VO(AsO4) [P4/n] by r2SCAN+rVV10 → G 48 GPa, Young's modulus 109 GPa
Zn35Pd2O39 [P3] by HSE → formation energy per atom -1.40 eV atom⁻¹